DFT results

[r2SCAN+rVV10] Ge1 I1 La1 in P-3m1, no. 164: formation enthalpy = -1.29 eV/atom
[r2SCAN] monoclinic CeTaO4 in P21/c, no. 14: formation enthalpy = -3.49 eV/atom
[r2SCAN] Pt1 Zn4 in I4/m, no. 87: formation enthalpy = -0.35 eV/atom
[r2SCAN] Cu3 Nb2 O8 in P-1, no. 2: formation enthalpy = -1.89 eV/atom
[r2SCAN] Al12 La2 Pd7 in P-6, no. 174: formation enthalpy = -0.81 eV/atom
[r2SCAN+rVV10] Pb27Sn8MoTe36 in Pmm2: formation enthalpy = -0.40 eV/atom
[r2SCAN+rVV10] Rh3 S2 Sn1 Tl1 in R-3m, no. 166: formation enthalpy = -0.53 eV/atom
[r2SCAN+rVV10] rhombohedral CrBr3: formation enthalpy = -1.08 eV/atom; vs experiment: formation enthalpy -432.6 kJ/mol (298.15 K)